Calculated properties

| Crystal | Space group | Theory | Remark | Result |
|---|---|---|---|---|
| Y2BiF11 | Ibam, no. 72 | r²SCAN | - | electron effective mass m* 1.20 mₑ |
| SrPo(BO3)2 | R-3 | r2SCAN shifted to the HSE06 gap+SOC | - | refractive index n (λ → ∞) 1.96; ε_∞ 3.86; refractive index n (λ = 589 nm) 2.03; long-wavelength birefringence 0.112; birefringence (λ = 589 nm) 0.134; reciprocal dispersive power 18 |
| BaAuP | P63/mmc | r2SCAN+rVV10 | - | 400–700 nm absorption cross section per volume of a sphere in water in the small-particle limit 13 μm²/μm³; 700–1350 nm absorption cross section per volume of a sphere in water in the small-particle limit 3.0 μm²/μm³ |
| CsPb3Cl7 | C2/m | HSE06 | - | calculated E_g 3.99 eV |
| HfTi2N3 | Immm | r²SCAN | metallic, and in good metals electrons carry most of the heat | Wiedemann–Franz estimate of κ_e at T = 300 K 32 W/m-K; B/G 1.57; longitudinal sound velocity 7.81 km/s; transverse acoustic velocity 4.58 km/s; average speed of sound 5.08 km/s; Debye temperature (Θ_D) 695 K; amorphous limit of the lattice thermal conductivity 2.0 W/m-K |
| Rh2CuInB | P4/mmm, no. 123 | r²SCAN | - | average Bader volume per Rh atom 16.6 Å^3; average Bader volume per Cu atom 11.6 Å^3; average Bader volume per In atom 15.9 Å^3; average Bader volume per B atom 6.8 Å^3 |
| NdGeSi | Imma, no. 74 | r²SCAN | metallic, and in good metals electrons carry most of the heat | Wiedemann–Franz estimate of κ_e at T = 300 K 28 W/m-K; B/G 3.18; longitudinal sound velocity 4.20 km/s; transverse acoustic velocity 1.98 km/s; average speed of sound 2.23 km/s; Debye temperature (Θ_D) 237 K; amorphous limit of the lattice thermal conductivity 0.58 W/m-K |
| BaAuBi | P6_3/mmc, no. 194 | r2SCAN+rVV10 | - | number of 5p electrons per barium atom in filled states 6.0; occupied Ba 5p band center relative to the Fermi level -14.12 eV; number of 5d electrons per gold atom in filled states 9.8; occupied Au 5d band center relative to the Fermi level -4.70 eV; number of 6s electrons per bismuth atom in filled states 1.8; occupied Bi 6s band center relative to the Fermi level -11.18 eV |
| Sc2NiIr | P4/mmm, no. 123 | r²SCAN | - | ρλ along the worst axis 13.5 ×10⁻¹⁶ Ω m² |
| C30H20Cu4N2O16 | P-1, no. 2 | r2SCAN+rVV10 | - | minimum H–O interatomic distance 0.98 angstrom; minimum H–C interatomic distance 1.08 angstrom; minimum C–O interatomic distance 1.25 angstrom; minimum N–C interatomic distance 1.34 angstrom; d_NN(C–C) 1.38 angstrom; minimum Cu–O interatomic distance 1.94 angstrom |
| Li2Pb3NpSe6 | C2/m, no. 12 | r2SCAN+rVV10 | - | electron effective mass m* 5.70 mₑ |
| TlYCrBr6 | C2, no. 5 | r2SCAN+U+rVV10 | - | minimum Cr–Br interatomic distance 2.56 angstrom; minimum Y–Br interatomic distance 2.74 angstrom; minimum Tl–Br interatomic distance 3.21 angstrom |
| CrAsO4 | I4_1md, no. 109 | r2SCAN+U | - | density-of-states mass of conduction electrons 0.47 mₑ; electron effective density of states (Nc) at 300 K 8.2e+18 per cm³; ΔE to next CB (same spin) 1.33 eV; m_h* 4.8 mₑ; hole density-of-states effective mass 4.4 mₑ; VB effective density of states at 300 K 2.3e+20 per cm³ |
| Zr4In2BN | P-3m1, no. 164 | r²SCAN | - | number of 2p electrons per boron atom in filled states 2.5; occupied B 2p band center relative to the Fermi level -1.55 eV; number of 2p electrons per nitrogen atom in filled states 4.0; occupied N 2p band center relative to the Fermi level -5.29 eV |
| CoZnGe | P42/mmc | r²SCAN | - | formation energy per atom -0.01 eV per atom |
| Eu5Re2O12 | C2/m, no. 12 | r²SCAN | - | cell volume per atom 14.2 Å³ per atom |
| C18H36B20Cu2 | P-1 | r2SCAN+rVV10 | - | cell volume per atom 8.9 Å³ per atom |
| C3H2CuN7 | P21/c | HSE06 | - | calculated minimum direct energy gap 3.64 eV; calculated E_gap with SO coupling 3.62 eV |
| SrIn2Sn3 | C2/c, no. 15 | r²SCAN | - | magnitude of the In quadrupole coupling constant 172 MHz; maximum indium nuclear quadrupole resonance (NQR) frequency 28.3 MHz |
| Ti3Rh2Pd | P4/mmm | r²SCAN | metallic, and in good metals electrons carry most of the heat | B/G 2.92; longitudinal sound velocity 5.61 km/s; transverse acoustic velocity 2.72 km/s; average speed of sound 3.05 km/s; Debye temperature (Θ_D) 368 K; amorphous limit of the lattice thermal conductivity 1.0 W/m-K |
| Sc4Pd3Sn | R-3m, no. 166 | r²SCAN | - | Bader partial charge averaged over Sc sites 1.55 e; Bader partial charge averaged over Pd sites -1.66 e; Bader partial charge averaged over Sn sites -1.21 e |
| Bi2Ti4O11 | C2/c, no. 15 | r²SCAN | - | main component V_zz of the EFG tensor at Bi -52.6 ×10²¹ V/m²; asymmetry parameter η of the Bi EFG tensor 0.29; magnitude of the Bi quadrupole coupling constant 537 MHz; maximum bismuth nuclear quadrupole resonance (NQR) frequency 88.8 MHz |
| CaPdAgZn | R3m | r²SCAN | - | spectral width of the hyperbolic regime 0.00 eV; average interband ε₂ between 800 and 2500 nm 21 |
| Cs3CeCu2Br9 | P-3m1, no. 164 | r2SCAN+rVV10 | - | minimum Cu–Br interatomic distance 2.53 angstrom; minimum Ce–Br interatomic distance 2.84 angstrom; minimum Cs–Br interatomic distance 3.74 angstrom |